Computed values

ZB GaAs, Si(Ga)–V(As) center, charge +1, spin 1/2, about Cs symmetry, nucleus: As with 1 Si at 2.39 Å and 3 Ga at 2.48 to 2.49 Å, 2.39 Å from the atom with the most spin, mean of 2 alike by HSE06 hybrid DFT (remark: this charge is never the stable one; the isotropic part lacks core polarization; in a test radical the isotropic part was over 25% off the all-electron value) -> ⁷⁵As hyperfine principal component A_1 (ordered by increasing magnitude) 17.6 MHz, intermediate-magnitude principal value of the ⁷⁵As hyperfine tensor 23.1 MHz, ⁷⁵As A-tensor principal value A_3 (ordered by increasing magnitude) 78.5 MHz